Calculated properties

The vacancy-vacancy pair (v_O–v_Y) in C-type Y2O3 (energetically preferred configuration in each charge state) was studied in HSE06 hybrid DFT (remark: not checked against measurements), where its relaxation volume in charge state -3 with the Fermi level at the valence band maximum equals 14.1 Å³, its defect relaxation volume in charge state -3 at EF = E_CBM equals 0.2 Å³, its minimum dE_f/dε over defect orientations for biaxial tensile strain in the (001) plane, q = -3, EF at the VBM equals -138 meV/%, its maximum dE_f/dε over defect orientations for biaxial tensile strain in the (001) plane, q = -3, EF at the VBM equals -127 meV/%, its dE_f/dε for uniaxial stress ∥ [110] (ε > 0 in tension, q = -3, EF = E_VBM, min. over orientations) equals -109 meV/% and its max ∂E_form/∂ε for [110] uniaxial stress, tension positive, maximum taken over orientations, charge state q = -3, εF = VBM equals -2 meV/%.
A Zn atom (bonded to 4 O; 3.97 Å from the defect) at interstitial H (charge +1; as a hydroxyl; nearest metals Zn at 2.4 Å, Zn at 2.6 Å, Zn at 2.6 Å, In at 2.7 Å and Zn at 2.8 Å) in non-crystalline In-Zn oxide of metal composition In:Zn = 1:2 was studied in HSE06 on r²SCAN geometries (remark: such values missed their lab check; a learned potential made the glass), where its zinc-67 quadrupolar coupling C_Q equals 21.3 MHz.
An O atom (neighbours Ga at 1.86 Å (which has 3 O), Zn at 1.95 Å (4 O), Zn at 1.95 Å (4 O); 3.2 Å from the defect) at an O vacancy (charge +1; the missing O was bonded to 1 In, 1 Ga and 2 Zn; nearest metals Ga at 1.8 Å, Zn at 2.0 Å, In at 2.5 Å, Zn at 2.6 Å and Ga at 3.2 Å) in amorphous indium gallium zinc oxide with an atomic ratio of In:Ga:Zn = 1:1:4 was studied in LAK on r²SCAN geometries (remark: not checked against measurements; a learned potential made the glass; this form is never the stable one in HSE06), where its ¹⁷O a_iso equals -46.5 MHz, its smallest-magnitude principal value of the ¹⁷O hyperfine tensor equals -34.6 MHz, its oxygen-17 principal hyperfine parameter A of intermediate magnitude equals -34.9 MHz and its ¹⁷O hyperfine principal value (largest in magnitude) equals -69.9 MHz.
Within r²SCAN+rVV10, an unsupported (101) nanosheet comprising 8 cationic layers of orthorhombic Pca21-HfO2 (polar axis ∥ c, 1 O removed and 1 NH put in instead at each surface of a 36 Å² cell) (remark: not checked against measurements; it may have no barrier to the lower form; only metastable) is found to have a d_avg(NH–cation) for 3-fold coordination at the positive polar surface of 2.26 angstrom, a Bader charge averaged over NH species bonded to 3 cations at the surface with positive bound charge of -1.19 e, an average bond length d_avg of O coordinated to 2 metal atoms at the surface with positive polarization charge of 1.99 angstrom, an average Bader charge of O_2c on the P+ surface of -1.26 e, an average bond length d_avg of O coordinated to 3 metal atoms at the surface with positive polarization charge of 2.12 angstrom and an average Bader charge of O_3c on the P+ surface of -1.32 e.
Within r²SCAN+rVV10, the etch step (*C)2SiH2 + H(g) → (*C)SiH3 + *C• (H• breaking the Si-C back bond, from the Si side; once the site has reacted with 1 H2) on 4H-SiC(0001), with one H on each top Si atom (0.98 nm² cell) (remark: on the hexagonally stacked one of this polytype's two terraces) is found to have a zero-point vibrational energy (ZPVE) correction to the barrier height from the adsorbed state of 0.00 eV, a zero-point correction to the barrier measured from the separated reactants of 0.03 eV and a change in zero-point energy upon adsorption, before reaction of 0.02 eV.
RuF3* on RuAl(100) (Al-terminated) with 11.2 F per nm² pre-adsorbed (supercell area of 1.07 nm²) was studied in r²SCAN+rVV10//rev-vdW-DF2 (remark: the same calculation in rev-vdW-DF2 missed its lab check on clean surfaces; the surface itself rearranges; the layer rearranges into a higher form than its reference, and a lower one may exist), where its adsorption energy E_ads (negative = bound) equals -3.83 eV.
A Ga atom (bonded to 4 O; 3.64 Å from the defect) at interstitial H (charge +1; as a hydroxyl; nearest metals In at 2.7 Å, In at 2.7 Å, In at 2.8 Å, In at 3.2 Å and Ga at 3.4 Å) in amorphous In-Ga-Zn oxide (In:Ga:Zn = 2:1:1) was studied in r2SCAN meta-GGA (remark: not checked against measurements; a learned potential made the glass; without the cell's charged background, about 0.2 eV higher per unit of positive charge; with the core hole its sign may differ), where its ΔEB(Ga 1s, initial state) with respect to the pristine-film Ga average equals 0.02 eV and its Ga 1s binding energy shift in the initial-state approximation, relative to the same atom without the defect equals 0.12 eV.
Within r²SCAN+rVV10, one Ag atom on free-standing pristine monolayer 1H-MoS2, at 6% biaxial tension (at the transition state for passing through) is found to have a distance of the atom from the monolayer mid-plane of 2.23 angstrom, a Bader partial charge of silver of 0.44 e, a μ_Ag (Hirshfeld) of 0.00 μ_B, a total magnetic moment of 1 μ_B, a shortest silver–sulfur distance of 2.36 angstrom and a shortest silver–molybdenum distance of 2.94 angstrom.
a supported Ir_3 cluster on bare WC(0001), W-terminated (most stable cluster geometry obtained, surface reaction not included) was studied in GGA-PBEsol (remark: the same calculation in r2SCAN+rVV10 missed its lab check), where its energy released per atom when isolated adatoms aggregate into the cluster (positive if exothermic) equals 0.21 eV, its dissociation energy for loss of one atom as an isolated adatom equals 0.59 eV, its energy per atom relative to the bulk metal equals 0.06 eV and its Eb = (E_slab + n E_atom − E_cluster/slab)/n equals 8.32 eV.
Within r²SCAN+rVV10, layered hexagonal AlN alloyed with Lu (33.3% of the cation sublattice), flat layers imposed (zero external stress, random alloy modelled by one Al32Lu16N48 SQS) is found to have a cell volume divided by the number of cation sites of 23.32 Å³ and a ratio of lattice constants c/a of 1.277.
tetragonal (P42/nmc) ZrO2 co-doped with 6.25 at.% La and 6.25 at.% Nb (cation basis) (in-plane cell vectors of the polar phase's (001) plane scaled by 0% biaxial strain, own orientation of lowest energy, one special quasi-random Zr28La2Nb2O64 cell) was studied in r²SCAN+rVV10, where its cell volume divided by the number of cation sites equals 34.53 Å³ and its mean biaxial stress (tension positive) equals 1.1 GPa.
a tetragonal BaTiO3(001) film (space group P4mm) between two short-circuited SrO-terminated SrRuO3(001) electrodes (abrupt interfaces, cubic-phase perovskite SrRuO3 strained to match a single-domain, TiO2-terminated film of 13 cation planes) was studied in PBEsol on r²SCAN+rVV10 geometries (remark: the same calculation in r2SCAN+rVV10 missed its lab check; a band edge may be pinned at the Fermi level; includes any change in the interface's bonding), where its change in electron Schottky barrier height on polarization reversal (P away from minus toward the electrode) equals 0.49 eV.